Simulation summary

| compound | symmetry | case | theory | remark | conduction-band effective mass [m_0] |
|---|---|---|---|---|---|
| Se | P3₁21, No. 152 | +1% uniaxial strain along [11-20] | PBE+D3(BJ) | - | 0.11 |
| fluorite-type SrCl2 | Fm-3m | -1% biaxial strain in the (001) plane | PBEsol | doubtful | 0.38 |